Crystal, Symmetry, System, Method, Result
GeNi3PdRu2Si2, Ama2, under 3 GPa, r2SCAN, cell length a 7.411 Å; b lattice parameter 10.06 Å; cell parameter along the c axis 5.894 Å; theoretical density 9.271 g/cm3; average distance from each atom to its closest neighbor 2.325 Å; shortest Pd–neighbor distance in the first coordination shell 2.518 Å
C7H4F2Se, P21/m, at 1 GPa, HSE06+D3, cell length a 4.042 Å; b lattice parameter 12.47 Å; cell parameter along the c axis 7.044 Å; theoretical density 1.927 g/cm3; average distance from each atom to its closest neighbor 1.233 Å; shortest Se–neighbor distance in the first coordination shell 1.813 Å
PtS4Zr, P2/m, -1% equibiaxial strain in (100), r2SCAN+D3(BJ), cell length a 5.821 Å; b lattice parameter 3.579 Å; cell parameter along the c axis 5.859 Å; theoretical density 5.643 g/cm3; average distance from each atom to its closest neighbor 2.442 Å; shortest Zr–neighbor distance in the first coordination shell 2.547 Å
Ga4In2S3Te3, Cm, -, r2SCAN+D3(BJ), cell length a 16.80 Å; b lattice parameter 3.931 Å; cell parameter along the c axis 10.16 Å; theoretical density 5.060 g/cm3; average distance from each atom to its closest neighbor 2.483 Å; angle β between the conventional lattice vectors a and c 105.1 degrees